[PBEsol] Fe-Mn compound Fe₅Mn₃ [#139]: unit-cell parameter a = 3.929 Å, cell parameter along the c axis = 11.07 Å, ρ_calc = 8.627 g/cm3, average nearest-neighbor distance = 2.400 Å